Computed values

rev-vdW-DF2 predicts that the reaction Ti(CH3CH(CH3)O)3(NH3)* → Ti(CH3CH(CH3)OH)(CH3CH(CH3)O)2(NH2)* on N/Ti-terminated TiN(100) has a d<sub>TS</sub>(N-H), breaking bond of 1.43 angstrom, an O-H bond length in the transition state (forming bond) of 1.15 angstrom, a magnitude of the TS imaginary frequency with the slab atoms held fixed of 783 cm-1, a net Bader charge of the adsorbate at the transition state of -0.33 e and a ZPE difference between transition state and initial state of -0.12 eV.